Computed values

Within HSE06 on r2SCAN geometries, an In atom (bonded to 4 O and 1 H; to 5 O without the defect; 2.05 Å from the defect) at an O vacancy holding two H (charge 0; as two H on metals; the missing O was bonded to 2 In and 1 Zn; nearest metals Zn at 1.9 Å, In at 2.2 Å, In at 2.4 Å, Zn at 3.2 Å and In at 3.4 Å) in amorphous In-Zn-O with In:Zn = 5:1 (remark: such values missed their lab check, which had only other elements; a learned potential made the glass; the structure isn't a minimum in HSE06) is found to have a ¹¹⁵In nuclear quadrupole coupling constant (C_Q) of -238 MHz.
An In atom (with a share of the trapped electrons; neighbours O at 2.15, 2.22, 2.23 and 2.55 Å; nearest metal In at 3.05 Å; 1.82 Å from the defect) at an O vacancy with one H 4.3 Å away (charge -1; as H on metal; the missing O was bonded to 2 In and 1 Ga; the metals nearest to the vacant site are In at 1.8 Å, In at 2.0 Å, In at 2.2 Å, In at 2.3 Å and In at 3.8 Å) in amorphous In-Ga-O with In:Ga = 2:1 was studied in LAK on r2SCAN geometries (remark: such values missed their lab check, which had only other elements; a learned potential made the glass; it may ionize in a larger cell; metals trap two of the electrons, and in HSE06 such forms are almost never as stable as charge +1), where its ¹¹⁵In nuclear quadrupole coupling constant (C_Q) equals 321 MHz and its asymmetry parameter η of the electric field gradient tensor equals 0.70.
Within HSE06 on r2SCAN geometries, an In atom (with a share of the trapped electrons; neighbours O at 2.16, 2.20, 2.28 and 2.30 Å; nearest metal Zn at 2.80 Å; 1.94 Å from the defect) at an O vacancy (charge 0; the missing O was bonded to 2 In and 2 Zn; nearest metals Zn at 1.5 Å, In at 1.9 Å, In at 2.0 Å, Zn at 2.9 Å and Zn at 3.5 Å) in amorphous InGaZnO_x (In/Ga/Zn molar ratio 5/1/3) (remark: such values missed their lab check, which had only other elements; a learned potential made the glass; the structure isn't a minimum in HSE06) is found to have a ¹¹⁵In nuclear quadrupole coupling constant (C_Q) of -218 MHz and an asymmetry parameter η of the electric field gradient tensor of 0.64.
An In atom (bonded to 5 O at 2.10 to 2.16 Å) in amorphous In-Zn-O with In:Zn = 2:1 (undefected host, quenched structure no. 7) was studied in LAK on r2SCAN geometries (remark: such values missed their lab check, which had only other elements; a learned potential made the glass), where its ¹¹⁵In nuclear quadrupole coupling constant (C_Q) equals -126 MHz.
Within LAK on r2SCAN geometries, an In atom (bonded to 5 O at 2.09 to 2.38 Å) in amorphous In-Zn-O with In:Zn = 1:1 (undefected host, quenched structure no. 7) (remark: such values missed their lab check, which had only other elements; a learned potential made the glass) is found to have a ¹¹⁵In nuclear quadrupole coupling constant (C_Q) of -192 MHz.
An In atom (with a share of the trapped electrons; neighbours O at 2.18, 2.19 and 2.36 Å; nearest metal Zn at 3.01 Å; 2.35 Å from the defect) at an O vacancy holding one H (charge -1; as H on metal; the missing O was bonded to 4 In; nearest metals In at 1.9 Å, In at 2.1 Å, In at 2.4 Å, In at 2.9 Å and Ga at 3.5 Å) in amorphous In-Ga-Zn oxide (In:Ga:Zn = 3:2:1) was studied in LAK on r2SCAN geometries (remark: such values missed their lab check, which had only other elements; a learned potential made the glass; it may ionize in a larger cell; metals trap two of the electrons, and in HSE06 such forms are almost never as stable as charge +1), where its ¹¹⁵In nuclear quadrupole coupling constant (C_Q) equals -303 MHz and its asymmetry parameter η of the electric field gradient tensor equals 0.58.
Within LAK on r2SCAN geometries, an In atom (bonded to 6 O; 3.82 Å from the defect) at interstitial H (charge +1; as a hydroxyl; nearest metals In at 2.7 Å, In at 2.7 Å, In at 2.7 Å, In at 3.2 Å and In at 3.8 Å) in amorphous In2O3 (remark: such values missed their lab check, which had only other elements; a learned potential made the glass; the structure isn't a minimum in HSE06) is found to have a ¹¹⁵In nuclear quadrupole coupling constant (C_Q) of -151 MHz.
An In atom (with a share of the trapped electrons; neighbours O at 2.17, 2.20, 2.23, 2.24 and 2.24 Å; nearest metal Zn at 3.17 Å; 2.1 Å from the defect) at an O vacancy (charge 0; the missing O was bonded to 2 In and 2 Zn; nearest metals Zn at 1.7 Å, In at 2.1 Å, In at 2.1 Å, Zn at 2.7 Å and Zn at 3.3 Å) in amorphous In-Zn-O with In:Zn = 1:2 was studied in DFT (r2SCAN) (remark: such values missed their lab check, which had only other elements; a learned potential made the glass; it may ionize in a larger cell), where its ¹¹⁵In nuclear quadrupole coupling constant (C_Q) equals -138 MHz and its asymmetry parameter η of the electric field gradient tensor equals 0.62.
Within DFT (r2SCAN), an In atom (bonded to 6 O; 3.68 Å from the defect) at an O vacancy (charge 0; the missing O was bonded to 2 In and 1 Ga; nearest metals In at 1.6 Å, Ga at 1.6 Å, In at 2.3 Å, In at 3.2 Å and Ga at 3.5 Å) in amorphous In-Ga-O with In:Ga = 3:1 (remark: such values missed their lab check, which had only other elements; a learned potential made the glass) is found to have a ¹¹⁵In nuclear quadrupole coupling constant (C_Q) of -362 MHz and an asymmetry parameter η of the electric field gradient tensor of 0.44.
An In atom (with a share of the trapped electrons; neighbours O at 2.10, 2.13, 2.15 and 2.18 Å; nearest metal In at 2.93 Å; 1.54 Å from the defect) at an O vacancy with one H 3.7 Å away (charge -1; as H on metal; the missing O was bonded to 1 In and 2 Ga; the metals nearest to the vacant site are In at 1.5 Å, In at 2.0 Å, In at 2.4 Å, In at 3.3 Å and Ga at 3.3 Å) in amorphous In-Ga-O with In:Ga = 1:1 was studied in DFT (r2SCAN) (remark: such values missed their lab check, which had only other elements; a learned potential made the glass; it may ionize in a larger cell; metals trap two of the electrons, and in HSE06 such forms are almost never as stable as charge +1), where its ¹¹⁵In nuclear quadrupole coupling constant (C_Q) equals 227 MHz and its asymmetry parameter η of the electric field gradient tensor equals 0.77.
Within LAK on r2SCAN geometries, an In atom (with a share of the trapped electrons; neighbours O at 2.03, 2.13 and 2.16 Å; nearest metal Ga at 2.59 Å; 4.21 Å from the defect) at interstitial H (charge -1; as a hydroxyl; nearest metals Ga at 2.5 Å, Zn at 2.5 Å, Ga at 2.5 Å, Ga at 2.5 Å and Ga at 2.7 Å) in amorphous InGaZnO_x (In/Ga/Zn molar ratio 1/4/1) (remark: such values missed their lab check, which had only other elements; a learned potential made the glass; metals trap two of the electrons, and in HSE06 such forms are almost never as stable as charge +1; includes a lasting rearrangement of the glass; the sign means little, as η is near 1) is found to have a ¹¹⁵In nuclear quadrupole coupling constant (C_Q) of 393 MHz and an asymmetry parameter η of the electric field gradient tensor of 0.97.
An In atom (with a share of the trapped electrons; neighbours O at 2.16, 2.19 and 2.40 Å; H at 2.00 Å; nearest metal In at 2.84 Å; 1.63 Å from the defect) at an O vacancy holding one H (charge -1; as H on metal; the missing O was bonded to 3 In and 1 Zn; nearest metals In at 1.6 Å, In at 2.0 Å, Zn at 2.3 Å, In at 2.7 Å and In at 3.6 Å) in amorphous In-Zn-O with In:Zn = 1:3 was studied in LAK on r2SCAN geometries (remark: such values missed their lab check, which had only other elements; a learned potential made the glass; it may ionize in a larger cell; metals trap two of the electrons, and in HSE06 such forms are almost never as stable as charge +1), where its ¹¹⁵In nuclear quadrupole coupling constant (C_Q) equals -290 MHz and its asymmetry parameter η of the electric field gradient tensor equals 0.83.
Within LAK on r2SCAN geometries, an In atom (bonded to 5 O; to 6 O without the defect; 3.47 Å from the defect) at interstitial H (charge -1; as H on metal; nearest metals In at 1.8 Å, In at 3.1 Å, In at 3.4 Å, In at 3.5 Å and In at 3.5 Å) in amorphous InGaZnO_x (In/Ga/Zn molar ratio 4/1/1) (remark: such values missed their lab check, which had only other elements; a learned potential made the glass; usually not the lowest form at this charge) is found to have a ¹¹⁵In nuclear quadrupole coupling constant (C_Q) of 207 MHz.
Within DFT (r2SCAN), an In atom (bonded to 6 O; 2.86 Å from the defect) at an O vacancy (charge 0; the missing O was bonded to 1 In and 2 Ga; nearest metals In at 1.6 Å, Ga at 1.8 Å, Ga at 2.1 Å, In at 2.9 Å and In at 3.6 Å) in amorphous In-Ga-Zn oxide (In:Ga:Zn = 2:3:1) (remark: such values missed their lab check, which had only other elements; a learned potential made the glass; the sign means little, as η is near 1) is found to have a ¹¹⁵In nuclear quadrupole coupling constant (C_Q) of -56 MHz and an asymmetry parameter η of the electric field gradient tensor of 0.99.
Within LAK on r2SCAN geometries, an In atom (bonded to 6 O at 2.14 to 2.39 Å) in amorphous InGaZnO_x (In/Ga/Zn molar ratio 10/1/1) (undefected host, quenched structure no. 5) (remark: such values missed their lab check, which had only other elements; a learned potential made the glass) is found to have a ¹¹⁵In nuclear quadrupole coupling constant (C_Q) of -113 MHz.
Within HSE06 on r2SCAN geometries, an In atom (bonded to 4 O; to 5 O without the defect; 3.30 Å from the defect) at interstitial H (charge -1; as a hydroxyl; nearest metals Zn at 2.5 Å, Zn at 2.6 Å, In at 2.8 Å, Ga at 2.9 Å and Zn at 3.1 Å) in underdense amorphous InGaZnO4 of density 5.24 g/cm³ (remark: such values missed their lab check, which had only other elements; a learned potential made the glass; the structure isn't a minimum in HSE06; metals trap two of the electrons, and in HSE06 such forms are almost never as stable as charge +1) is found to have a ¹¹⁵In nuclear quadrupole coupling constant (C_Q) of 220 MHz.